{"formula": "GeSb4Se8", "sg": "No. 216", "xc": "HSE06", "calculated E_g^dir [eV]": 1.33, "calculated band gap with SOC [eV]": 0.81}
{"formula": "Cs2SiS3", "sg": "No. 12", "case": "(11-2) face", "xc": "r2SCAN+rVV10", "remark": "perhaps lowered by a distortion", "surface energy σ [J/m²]": 0.29}
{"formula": "RbVO3", "sg": "No. 57", "xc": "G0W0@r2SCAN (with r2SCAN's spin-orbit coupling added)", "calculated E_g^dir (G0W0+SOC) [eV]": 5.68, "calculated direct QP gap minus fundamental QP gap (G_0W_0, SOC included) [eV]": 0.04}
{"formula": "InS", "sg": "No. 58", "case": "Na substitutional on In", "xc": "r2SCAN, against HSE06's band edges", "acceptor charge transition level referenced to the VBM [eV]": 0.99, "energy separation between the deepest defect level and the nearest band edge [eV]": 0.99}
{"formula": "Pb16AuTi15O48", "sg": "No. 107", "xc": "r²SCAN", "density ρ [g/cc]": 7.78, "signed distance to the hull of all other phases (positive above) [meV per atom]": 28, "cohesive energy (E_coh) [eV/atom]": 5.59}
{"formula": "Cu4TiTe4", "sg": "No. 121", "xc": "HSE06", "calculated E_g^dir [eV]": 1.84}
{"formula": "AgPd3S4", "sg": "No. 84", "case": "(100) face", "xc": "r²SCAN", "electron work function [eV]": 5.18}
{"formula": "Li10Zn4O9", "sg": "No. 137", "xc": "r²SCAN", "density ρ [g/cc]": 3.65, "signed distance to the hull of all other phases (positive above) [meV per atom]": -5, "cohesive energy (E_coh) [eV/atom]": 3.94}